When Zn<sub>4</sub>MgS<sub>4</sub>Te (space group I-4m2) (in the unit cell of MgCd<sub>4</sub>S<sub>4</sub>Te) is calculated with PBEsol, the electron band mass is 0.11 m0.
When W<sub>2</sub>SSe<sub>2</sub>Te (space group P3m1) ((0001) biaxial strain, ε = +1.6%) is calculated with HSE06+D3, the ε<sub>⊥</sub> (normal to the (0001) plane) is -0.561 %.
When InAlN2 (space group P3m1) is calculated with HSE06@PBE, the theoretical energy gap is 1.70 eV. Experimentally, Al0.5In0.5N (alloy, wurtzite, P63mc) has an optical gap of 2.56 eV (film, sputtered on sapphire, degenerate n-type 10^20-10^21 cm-3, Burstein-Moss shifted).
We ran r2SCAN on InScGe (space group Cmcm) (remark: without LO-TO splitting) and found that its maximum zone-center phonon frequency (no LO-TO splitting) is 225 cm⁻¹.
When ZnHg<sub>3</sub>Se<sub>2</sub>Te<sub>2</sub> (space group Pmm2) is calculated with PET-OMAD-S (machine-learned potential), the Voigt–Reuss–Hill shear modulus is 14.24 GPa, the aggregate Young's modulus Y (VRH) is 38.80 GPa, the Poisson's ratio (Hill) is 0.362, the polycrystalline P-wave velocity is 2.963 km/s, the isotropic aggregate V<sub>S</sub> is 1.378 km/s and the Debye temperature Θ<sub>D</sub> from the average sound velocity is 148.9 K.
We ran HSE06 on Sc4RhNi2Zn (space group R-3m) and found that its density of states within about 0.2 eV of the Fermi energy is 0.467 states/eV per atom.
When AgCo<sub>2</sub>Ti<sub>2</sub> (space group P4/mbm) (in the unit cell of Hf<sub>2</sub>Co<sub>2</sub>Ag) is calculated with PBEsol, the elastic modulus C<sub>33</sub> is 88.35 GPa, the elastic modulus C<sub>44</sub> is 40.57 GPa, the Poisson's ratio (Hill) is 0.308, the polycrystalline P-wave velocity is 4.189 km/s, the isotropic aggregate V<sub>S</sub> is 2.208 km/s and the Debye temperature Θ<sub>D</sub> from the average sound velocity is 294.9 K.
We ran r2SCAN on Au9In4 (space group P-43m) (+3% biaxial strain in the (001) plane) (remark: doubtful) and found that its mean in-plane stress σ<sub>∥</sub> (positive = tensile) is 2.356 GPa.
When Cu<sub>4</sub>Pd<sub>3</sub>Rh (space group I4/mmm) is calculated with PBEsol, the incompressibility is 193 GPa.
When Ni<sub>3</sub>CaSr<sub>2</sub>O<sub>6</sub> (space group Fmmm) is calculated with PBE+U, the total magnetic moment per atom is 0.00 μB per atom.
We ran r2SCAN on Ru2Co2Ag (space group I4mm) (on the lattice of Ru2Co2Cu) (remark: doubtful) and found that its incompressibility is 296 GPa.
We ran mBEEF on BeCN<sub>2</sub> (space group I-42d) ((001) biaxial strain, ε = +1.5%) and found that its atomic volume is 9.8 Å3/atom.